First-principles data

Crystal & Space group & Theory & Remark & Result \\
\hline
hexagonal KCsS & P6$_3$/mmc, No. 194 & r2SCAN & - & formation energy -1.07 eV per atom \\
tetragonal AgCuIn & I4mm, No. 107 & PBEsol & without LO-TO splitting & highest zone-center phonon 164 cm⁻¹ \\